Simulation summary

Crystal	Space group	Functional	Frequency of the highest optical mode at Γ in the computed cell [cm^-1]
Ti3GeAs4O2	P1	GGA-PBE	682.6
CeHfO4	P4/mmm	GGA-PBE	625.1